formula, space group, system, method, remark, result
reaction 13/6 [Al(N(CH3)2)3]2(g) + TiBr4(g) → Al3Ti(s) + 4/3 AlBr3(g) + 13 CH3NCH2(g) + 13/2 H2(g), -, -, ωB97M(2) with measured sublimation enthalpies and rev-vdW-DF2's formation energy of the solid, the same calculation in ωB97M-V missed its lab check, heat of reaction at 298 K (ΔH) 21.28 eV
SiF3I adsorbed on the (131) surface of C54-phase TiSi2 with mixed Si/Ti termination (lattice parameters a < b < c), -, -, rev-vdW-DF2, this method missed its lab check on binding energies, adsorption free energy in the harmonic approximation at 200 °C and 10 Pa 0.36 eV; adsorption free energy in the harmonic approximation at 300 °C and 10 Pa 0.60 eV; adsorption free energy in the harmonic approximation at 400 °C and 10 Pa 0.84 eV
CH3 adsorption complex on clean Rh(111), -, "intact molecule, surface coverage 1.01 nm^-2", RPBE, the same calculation in r2SCAN+rVV10 missed its lab check, E_ads (negative for stable adsorption) -1.46 eV
"Pd_3 on tetragonal W2N (β-Mo2N type), clean (001) surface", -, "lowest-energy structure found, unreacted with the surface", DFT-PBEsol, "the same calculation in r2SCAN+rVV10 missed its lab check; rests on an intact structure that is metastable against reacting with the surface; the surface is metastable, as it has a lower form", "energy released per atom when isolated adatoms aggregate into the cluster (positive if exothermic) -0.28 eV; energy to remove one atom from the cluster as an isolated adatom 0.53 eV; energy per atom relative to the bulk metal -0.12 eV; cohesive energy per atom of the adsorbed cluster, including its bonding to the surface, vs. free atoms (positive = bound) 4.57 eV"
"HfO2 (polar orthorhombic, No. 29) doped with Sc on 12.5% of cation sites and F on 6.25% of anion sites", -, "zero stress, single Hf28Sc4O60F4 SQS, single domain, axis 1 ∥ long axis, axis 3 ∥ P (fluorite reference)", DFT (LDA), not checked against measurements, e33 -1.24 C/m²; e31 -1.17 C/m²; e32 -1.29 C/m²; e15 -0.19 C/m²; e24 0.58 C/m²
"NH2/NH-terminated amorphous Si3N4 (4.3 NH2/nm², 4.3 NH/nm²)", -, "reaction N-H* + HfCl4 → N-HfCl3* + HCl at a full inhibitor layer of benzotriazole (bound by benzotriazole + NH2* → C6H4N3* + NH3; 3.4 per nm²), 1.16 nm² supercell", optB88-vdW//r2SCAN+rVV10, "not checked against measurements; from a constrained structure, not a true saddle; its edge-sharing tetrahedra may be unusually reactive; one patch of a glass that a learned potential made; the slab has a lower form", "ETS − E(separated reactants) 1.23 eV; activation energy Ea referenced to the adsorbed state 1.99 eV; ΔETS = ETS(with inhibitor) − ETS(without inhibitor), best site on each surface 2.45 eV"
the aqueous equilibrium [Ge(OH)5]⁻ + H2O ⇌ [Ge(OH)6]²⁻ + H⁺, -, -, ωB97M-V/C-PCM//B3LYP-D4 with no outer waters and a literature proton hydration energy, the same calculation in ωB97M-V/SMD missed its lab check, negative base-10 logarithm of the acid dissociation constant at 25 °C 24.6
m-hafnium oxide, -, "migration of the Ar interstitial, path: the lowest for long-range travel within one plane, charge 0", DFT (r2SCAN), not checked against measurements, "ΔP_min, lowest principal value of the transition-state elastic dipole tensor less the orientational average of the ground-state one (P > 0 for expansion) -1.5 eV; middle principal value of the elastic dipole difference between the transition state and the orientational average of the ground state, positive for expansion 14.8 eV; highest principal value of the activation elastic dipole tensor (saddle point minus orientation-averaged ground state, positive for expansion) 27.3 eV"
Ir(111)-(2×2) with 0.25 ML of O in fcc sites, -, "Cl atom (in ClHSi; bonded to Si, and to Ir of the surface) of reacted SiH2Cl2 (split into ClHSi (on Ir and O), OH (with O from the slab, with no bond to the surface) and Cl (on Ir)), adsorbed at an areal density of 0.98/nm²", r2SCAN+rVV10, other products may be lower, bond distance R(Cl–Si) 2.21 angstrom; d(Cl–Ir_surf) 2.46 angstrom; height above the topmost non-hydrogen atom of the adsorbate-free surface 1.2 angstrom
wurtzite-type Al0.75Sc0.25N containing Si at 6.25% of cation sites and charge-balancing cation vacancies at 2.08% of cation sites, -, "(0001) epitaxial film, -2% biaxial strain, alloy modeled by one Al32Sc12Si3N48 SQS", r2SCAN+rVV10, -, effective coordination number of N 3.6; average bond length of N 1.896 angstrom
gas-phase dissociative ionization e⁻ + FeCp(SiH3)(CO) → FeCp(SiH3) + CO⁺ + 2 e⁻, -, -, PBE0-D3(BJ)//ωB97X-D3(BJ), not checked against measurements, thermochemical onset at 0 K 15.03 eV
gas-phase reaction MoCl5 + Si(CH3)(OSiH3)3 → Mo(CH3)Cl4 + SiCl(OSiH3)3, -, second reactant: a molecular model of a methyl; surface modeled: a low-k organosilicate, ωB97X-D3(BJ), -, activation entropy ΔS‡ at 298 K and 1 bar for the doublet pathway from isolated reactants -218.7 J/(mol K); zero-point energy of the doublet transition state relative to the separated reactants 5.4 kJ mol⁻¹
the reaction Co(CH2CHCH2)* → Co* + CH2CHCH2* on Si-terminated CoSi2(111) precovered with 16.1 Si per nm², -, 1.12 nm² cell, rev-vdW-DF2, -, "d(Co–C) at the transition state for the bond being cleaved 2.57 angstrom; modulus of the imaginary harmonic frequency of the transition structure on a rigid slab 64 cm-1; q_ads(TS), net Bader charge -0.68 e; E_ZPE(TS) − E_ZPE(IS) -0.04 eV"
"GaAs (001) (clean, c(4x4) alpha phase)", -, "neutral Sb atom on As's site, 1.28 nm² surface cell", r2SCAN+rVV10, this method missed its lab check, segregation energy from the eighth atomic layer to the top atomic layer (negative if favourable) -0.72 eV; segregation energy from the eighth atomic layer to the second atomic layer (a fourfold site) (negative if favourable) -0.11 eV; segregation energy from the eighth atomic layer to the second atomic layer (a fourfold site next to two anions) (negative if favourable) -0.44 eV; segregation energy from the eighth atomic layer to the second atomic layer (a threefold site) (negative if favourable) -0.35 eV; segregation energy from the eighth atomic layer to the second atomic layer (a threefold site next to one anion) (negative if favourable) -0.51 eV; segregation energy from the eighth atomic layer to the fourth atomic layer (negative if favourable) -0.13 eV
indium gallium zinc oxide, #160, "Si incorporated on the Zn sublattice, ordered host, 1×10²⁰ defects per cm³ in charge state +2, excluding free-carrier scattering", HSE06 (partly with r2SCAN force constants) + T-matrix and Boltzmann transport, "the same calculation in r2SCAN missed its lab check on dopants that give free carriers; the defect's scattering is probably a little low; the real, disordered material conducts heat much less well", 300 K lattice thermal conductivity k⊥c 19.7 W/m-K; lattice thermal conductivity along the c axis at 300 K 13.2 W/m-K
"Pbcn TiO2 (110) slab model (α-PbO2 prototype, 4 cation layers, no substrate)", -, "indexed with a = 4.5 Å, b = 5.5 Å, c = 4.9 Å, no adsorbates", r2SCAN+rVV10, not checked against measurements; the k-mesh can miss a band edge, average ionization potential of the two surfaces 7.53 eV; electron affinity averaged over both surfaces 4.54 eV; computed E_gap (counting any surface states) 3.0 eV